{"compound": "amorphous InGaZnO4 (cooled at 3 K/ps)", "system": "O atom (bonded to 1 Ga and 2 Zn; 2.90 Å from the defect) at interstitial H (charge -1; as a hydroxyl; nearest metals Ga at 2.4 Å, Zn at 2.5 Å, Zn at 2.9 Å, Zn at 2.9 Å and Ga at 3.1 Å)", "method": "r²SCAN", "remark": "not checked against measurements; a learned potential made the glass; metals trap two of the electrons, and in HSE06 such forms are almost never as stable as charge +1; without the cell's charged background, about 0.2 eV higher per unit of positive charge; with the core hole its sign may differ", "O 1s XPS binding energy shift (initial-state approximation) referenced to the mean of all O sites in the defect-free film [eV]": -0.33, "initial-state ΔBE(O 1s) vs. the same atom without the defect [eV]": 0.11}